DFT results

Calculations on the reaction HfCpCl3 → C5H4Cl3Hf* + H* (by C-H scission; HfCpCl3 = trichloro(cyclopentadienyl)hafnium) at a full inhibitor layer of (dimethylamino)trimethylsilane (bound by SiMe3(NMe2) → SiC5H14N* + ½ H2; 1.9 per nm²) on clean (0001) facet of Ru (1.57 nm² cell) with r2SCAN+rVV10 (remark: not checked against measurements; the inhibitors move aside, over an unknown barrier) yield a reaction energy (from the separated reactants to the adsorbed products) of -1.30 eV.
With rev-vdW-DF2//r2SCAN+rVV10, we obtain for the reaction MoO2Cl2 → MoO2Cl* + Cl* at a full inhibitor layer of bis(dimethylamino)dimethylsilane (bound by SiMe2(NMe2)2 → SiC6H17N2* + ½ H2; 2.0 per nm²), less one molecule per cell, on clean (110) facet of Mo (1.54 nm² cell) (remark: not checked against measurements) a reaction energy (from the separated reactants to the adsorbed products) of -4.95 eV.